| compound | symmetry | case | functional | remark | result |
|---|---|---|---|---|---|
| anatase TiO2 | - | Mg on the Ti site (MgTi), charge -1, spin 1/2, about C2v symmetry, nucleus: O with 2 Ti at 2.07 Å and 1 Mg at 2.18 Å, with the most spin | PBEsol on HSE06 geometries | this charge is never the stable one | isotropic ¹⁷O HFCC -26.5 MHz; electron–nuclear dipolar coupling constant T for ¹⁷O (A∥ = A_iso + 2T) -103 MHz; quadrupolar coupling constant χ of oxygen-17 -11.0 MHz; Voronoi spin population of the atom 0.709 electrons |
| melt-quenched amorphous InGaZnO4 (quench rate 270 K/ps) | - | In atom (bonded to 5 O at 2.04 to 2.24 Å) (the higher in coupling of 2 such), quenched structure 3, no defects | LAK on r²SCAN geometries | such values missed their lab check, which had only other elements; a learned potential made the glass | ¹¹⁵In nuclear quadrupole coupling constant (C_Q) 355 MHz |
| amorphous indium gallium oxide with an atomic In:Ga ratio of 2:1 | - | O atom (bonded to 1 In and 2 Ga; 2.46 Å from the defect) at interstitial H (charge -1; as H on metal; nearest metals Ga at 1.8 Å, In at 1.8 Å, In at 2.9 Å, Ga at 3.0 Å and Ga at 3.3 Å) | r2SCAN | not checked against measurements; a learned potential made the glass; usually not the lowest form at this charge; without the cell's charged background, about 0.2 eV higher per unit of positive charge; with the core hole its sign may differ | initial-state O 1s core-level shift (CLS) from the mean O binding energy in the defect-free film -0.55 eV; initial-state ΔBE(O 1s) vs. the same atom without the defect -0.09 eV |
| α-quartz SiO2 | P3_221, #154 | Pd interstitial (Pd_i) | HSE06 | a lower state may be missing; this method missed its lab check | highest stable defect charge state 2 e; lower end of the stable charge-state range -2 e |
| [Pt(NH3)3(H2O)]2+ (solvent: water) | - | S = 0 state in square-planar geometry | B3LYP-D4/C-PCM with no outer waters | - | O–H bond length of the H with the most positive partial charge 0.974 angstrom; zero-point energy correction 378.7 kJ mol⁻¹; co-ordination number of the platinum centre 4 |
| reaction AlH3(N(CH3)3)* → AlH2(N(CH3)3)* + H* on Al-terminated RuAl(100) precovered with 22.3 Ru per nm² | - | periodic surface cell of 1.07 square nanometres | rev-vdW-DF2 | this method missed its lab check on clean surfaces' barriers; a bond is so stretched that an adsorbate may be little more than its pieces; the program warned about an electronic state; a pose with a barely broken bond is lower; an adsorbed state may be short-lived; it may split as it lands; the layer is metastable | barrier height from the adsorbed reactant to the transition state 0.11 eV |
| AlF2I(ads) on Al3Ta(110) with Al termination | - | - | detailed balance with unit sticking on optB88-vdW//rev-vdW-DF2 | the same calculation in rev-vdW-DF2 missed its lab check on binding energies | log10 k_des(200 °C) in s⁻¹ -8.6; log10 k_des(300 °C) in s⁻¹ -4.1; log10 k_des(400 °C) in s⁻¹ -0.9 |
| an O dangling bond (backed by two Al) near the interface of amorphous Al2O3 on monolayer MoS2 | - | 2.0 Å into the amorphous Al2O3 from interface 2 | TASK | one site in one model; one charge is only metastable; the defect moves or rebonds away from this site; the same calculation in HSE06 missed its lab check | (+1/0) charge transition level above the VBM of monolayer MoS2 -0.57 eV |
| amorphous Al2O3 with 7.2 OH per nm² | - | reaction [C2H3O2]* + Mo(cht)(CO)3 → [C2H3O2]Mo(cht)(CO)2* + CO (Mo(cht)(CO)3 = tricarbonyl(cycloheptatriene)molybdenum) at a full inhibitor layer of acetic acid (bound by AcOH + OH* → C2H3O2* + H2O; 5.4 per nm²), less one molecule per cell,, 1.11 nm² cell | ωB97M-V//r²SCAN+rVV10 | not checked against measurements; one patch of a glass that a learned potential made; the reference layer relaxed to a lower form; the slab has a lower form | adsorbed-product state energy with respect to the isolated reactants -0.02 eV; reaction energy between isolated reactants and isolated products 0.34 eV |
| isolated C⁰–Mn⁰ atom pair | - | lowest-lying state found, classical elastic scattering, repulsive part of the interaction, C initially at rest, vs. Mn lab kinetic energy | scalar-relativistic r²SCAN | not checked against measurements | nuclear stopping power per unit atomic number density at 557 eV 297 eV Å²; nuclear stopping power per unit atomic number density at 1672 eV 524 eV Å²; nuclear stopping power per unit atomic number density at 5574 eV 797 eV Å²; nuclear stopping power per unit atomic number density at 16722 eV 972 eV Å² |
| the reaction C2H5* → CH3CH* + H* on Si-terminated tetragonal WSi2(112) | - | - | harmonic transition-state theory on optB88-vdW//rev-vdW-DF2 | the same calculation in rev-vdW-DF2 missed its lab check on barriers; the barrier may be too low, as DFT didn't follow the whole path | log10(kf/s⁻¹) at 200 °C -3.3; log10(kf/s⁻¹) at 300 °C -0.6; log10(kf/s⁻¹) at 400 °C 1.4 |
| amorphous In-Ga-Zn oxide (In:Ga:Zn = 1:3:2) | - | In atom (with a share of the trapped electrons; neighbours O at 2.10, 2.10, 2.16, 2.43 and 2.59 Å; nearest metal Ga at 2.60 Å; 2.71 Å from the defect) at interstitial H (charge -1; as a hydroxyl; nearest metals Zn at 2.4 Å, In at 2.7 Å, Ga at 2.7 Å, Zn at 2.7 Å and In at 2.8 Å) | LAK on r²SCAN geometries | such values missed their lab check, which had only other elements; a learned potential made the glass; metals trap two of the electrons, and in HSE06 such forms are almost never as stable as charge +1; includes a lasting rearrangement of the glass | ¹¹⁵In nuclear quadrupole coupling constant (C_Q) -328 MHz; quadrupolar asymmetry 0.54 |
| tetragonal (P4mm) PbTiO3(001) sandwiched between short-circuited Pt(001) electrodes | - | 17 cation planes thick, ending in TiO2, fcc Pt strained to fit the film, abrupt single-domain model, with Hf in place of all the outermost cations at its top interface, polarized toward the top interface | r²SCAN+rVV10 | not checked against measurements | electric field in the film perpendicular to the interfaces (positive in the polarisation direction) 1.8 MV/cm |
| WO2(C4H4O6)(OH)⁻ (aq) | - | distorted octahedral, singlet, ligand bound by 1 alcohol O and 2 carboxyl O, protonated at alcohol O and carboxyl O; ligand, in any protonation state: L-tartrate | B3LYP-D4/C-PCM with no outer waters | - | O–H bond length of the H with the most positive partial charge 0.980 angstrom; zero-point energy correction 294.9 kJ mol⁻¹; co-ordination number of the tungsten centre 6 |
| Sr-Sn codoped zincblende GaN with 8.33% and 8.33% of the cations replaced, respectively | - | cell and ions relaxed to zero stress, single Ga40Sr4Sn4N48 SQS cell | PBEsol | not checked against measurements | lattice constant a 4.615 angstrom |
| [Ru(C4H5NO4)(H2O)3]⁺(aq) | - | octahedral, doublet, ligand bound by 1 amine N and 2 carboxyl O; ligand, in any protonation state: L-aspartate | ωB97M-V/SMD//B3LYP-D4 with no outer waters | - | WBI_min(Ru–O_carboxyl) 0.51; maximum bond order (Wiberg) between Ru and a coordinated carboxyl O 0.52; Ru–N(amine) Wiberg bond index 0.48; lowest Wiberg index between ruthenium and an aqua ligand 0.26; max Wiberg BO for Ru–aqua bonds 0.32 |